formula; system; method; remark; result
gaseous Hf(OMe); name: methoxohafnium; binary-encounter-Bethe (BEB) theory on Hartree-Fock orbitals with an ωB97M-V threshold; "not checked against measurements; its ionization threshold is unsure; Hartree-Fock's electronic state may differ from DFT's"; "total ionization cross section at an incident electron energy of 50 eV 10.4 Å²; total ionization cross section at an incident electron energy of 70 eV 10.4 Å²; total ionization cross section at an incident electron energy of 100 eV 9.77 Å²; total ionization cross section at an incident electron energy of 200 eV 7.53 Å²; total ionization cross section at an incident electron energy of 500 eV 4.37 Å²; total ionization cross section at an incident electron energy of 1000 eV 2.64 Å²"
w-GaN:Sc with Sc at 41.7% of cation sites; (0001)-oriented film at -3% biaxial strain, single Ga₂₈Sc₂₀N₄₈ special quasirandom structure, lowest unconstrained polarization-switching path found for 48 formula units; DFT (PBEsol); not checked against measurements; polarisation switching barrier 78.2 meV per formula unit
amorphous Si3N4 with 4.3 NH2 and 4.3 NH per nm²; "Cl atom (bonded to B; one of 3 alike) of intact adsorbed BCl3, coverage 0.86 per nm²"; HSE06 ΔSCF on r²SCAN+rVV10 geometries; "not checked against measurements; one small patch, and a learned potential made the glass; the surface is metastable, as it has a lower form"; chemical shift ΔEb of the chlorine 2p3/2 binding energy relative to chlorine bonded to boron in BCl₃ vapour -4.05 eV
RuAl (CsCl prototype), Σ3 (112)[11̄0] symmetric tilt grain boundary, Co on Ru site; areal solute density 1/0.87 nm⁻²; r2SCAN meta-GGA; "not checked against measurements; the host has moments that may be an artifact"; energy of the solute at its most stable segregation site minus that on a substitutional site in bulk RuAl -0.13 eV